## the reaction HCOOH* → CHOH* + O* on Ru(10-15) precovered with 2.2 tmm per nm², 1.35 nm² cell, tmm: trimethylenemethane
harmonic transition-state theory on r2SCAN+rVV10//rev-vdW-DF2 results
remark: the same calculation in rev-vdW-DF2 missed its lab check on clean surfaces' barriers; the layer has a lower arrangement that the search missed; counts from the reactant's rearranged layer; the search may have missed a lower arrangement of the layer; any barrier to entering the layer is left out
log10 of the reaction probability per collision from the gas (300 °C, if the layer doesn't block it): 0.0

## the reaction (CH3)3CNH2* → (CH3)3CNH* + H* on Mo(110) precovered with 5.3 Br per nm², 1.12 nm² cell
harmonic transition-state theory on optB88-vdW//rev-vdW-DF2 results
remark: the same calculation in rev-vdW-DF2 missed its lab check on clean surfaces' barriers; the layer rearranges into a higher form than its reference, and a lower one may exist; any barrier to entering the layer is left out; may be too fast, as any rise to the separated fragments isn't counted
log10 of the reaction probability per collision from the gas (300 °C, if the layer doesn't block it): -3.9